Simulation summary

Hf2Ta3VC6 in C2/m, (100) surface, 14.1 Å film by DFT (PBEsol) => work function 3.7 eV